Calculated properties

[one-shot HSE06 on r²SCAN+rVV10 orbitals and geometries] a free-standing (001) film of 12 cation layers cut from polar orthorhombic (Pca21) ZrO2, polar axis c, bare, faces named by its polarization as cut (remark: not checked against measurements; the film left that phase as it relaxed, and what it became depends on the search; the k-mesh can miss a band edge): ionisation energy (polarization's positive face) = 8.33 eV, ionisation energy (polarization's negative face) = 8.34 eV, electron affinity (polarization's positive face) = 3.07 eV, electron affinity (polarization's negative face) = 3.08 eV, calculated band gap (counting any surface states) = 5.3 eV
[r²SCAN+rVV10] isolated slab with 5 metal-atom layers built from bulk Fm-3m HfO2 in the (110) orientation, bare, held to its symmetry (remark: the same calculation in HSE06 missed its lab check; keeps its phase only while its symmetry is held; the k-mesh can miss a band edge): ionisation energy (from the bulk band edge, mean of both faces) = 5.60 eV
[one-shot HSE06 on r²SCAN+rVV10 orbitals and geometries] freestanding (011)-oriented Hf0.5Zr0.5O2 thin film 8 cation layers thick, cut from the ferroelectric orthorhombic Pca2_1 phase, polar axis c, Hf and Zr in alternate planes, with 1 HCl taken up on each face per 37 Å² cell (remark: not checked against measurements; it may have no barrier to the lower form; sensitive to the arrangement of H; only metastable; the k-mesh can miss a band edge): ionisation energy (polarization's positive face) = 6.32 eV, ionisation energy (polarization's negative face) = 8.92 eV, electron affinity (polarization's positive face) = 2.25 eV, electron affinity (polarization's negative face) = 4.86 eV, calculated band gap (counting any surface states) = 4.1 eV